crystal & case & method & remark & result \\
\hline
SiO2(101) (α-cristobalite, OSiMe3: 2.4 nm⁻², OH: 2.4 nm⁻²) & Cl atom (bonded to Si of the surface) of reacted Cl2 (split into CH3Cl (with CH3 from the slab, with no bond to the surface) and Cl (on Si)), surface coverage 0.61 nm⁻² & PBEsol ΔSCF on r²SCAN+rVV10 geometries & not checked against measurements; one of several forms of this termination; other products may be lower & core-level Cl 2p3/2 binding-energy shift (relative to Cl bonded to Cl in gaseous Cl2) -3.53 eV \\
freestanding (011)-oriented monoclinic Hf0.5Zr0.5O2 (P21/c) thin film with a thickness of 8 cation layers & alternating Hf and Zr planes, 2 H2O adsorbed per 38 Å² cell on each surface & one-shot HSE06 on r²SCAN+rVV10 orbitals and geometries & not checked against measurements & energy relative to the bulk monoclinic (P21/c) phase and free H2O at 0 K 43.3 meV per cation \\
fragmentation of an isolated Rh(CO)2(NO) molecule into Rh(CO)2⁻ and NO upon electron attachment & - & r²SCAN-D4//ωB97X-D3(BJ) & not checked against measurements & thermochemical threshold energy at 0 K 0.10 eV \\
surface decomposition of SiH2Br2* to SiHBr2* + H* on the Si termination of Mo3Si(110) & - & rev-vdW-DF2 & not checked against measurements & reaction energy (each species adsorbed separately) 0.09 eV \\
pair of neutral Sr and Ag atoms in vacuum & lowest state found, classical two-body scattering using the repulsive portion of V(R), COM collision energy & scalar-relativistic ωB97M-V & not checked against measurements & momentum-transfer cross section (at 100 eV) 4.83 Å²; momentum-transfer cross section (at 300 eV) 3.09 Å²; momentum-transfer cross section (at 1000 eV) 1.77 Å²; momentum-transfer cross section (at 3000 eV) 0.927 Å² \\
amorphous In-Ga-Zn-O (In:Ga:Zn = 10:1:1) & In atom (bonded to 6 O at 2.05 to 2.28 Å), quenched sample no. 2, free of defects & LAK on r²SCAN geometries & such values missed their lab check, which had only other elements; a learned potential made the glass & quadrupole coupling C_Q of ¹¹⁵In -321 MHz \\
(2×1)-reconstructed Si(100) surface with each dimer atom capped by a single H & band of the symmetric C-H stretch of CH3 bonded to O (2 modes per cell) at the reacting site after the step Si-H* + Si(nPr)(OMe)3 → Si-Si(nPr)(OMe)2* + MeOH, cell area 1.2 nm² & rev-vdW-DF2 & not checked against measurements; the product may have lower forms & infrared intensity (per cell, field normal to the surface) 28 km/mol \\
hydrogen interstitial defect in amorphous In-Ga-Zn oxide of metal composition In:Ga:Zn = 1:1:4 & sample #5, 156 atoms & DD-PBE0 + transition-state theory with r²SCAN prefactors & a learned potential made the glass; the activation energy is too high, to judge by measurements & activation energy of the defect's diffusivity (charge +1, 100 to 400 °C) 1.39 eV; log10 of the diffusivity's Arrhenius prefactor in cm²/s (charge +1, 100 to 400 °C) -0.3 \\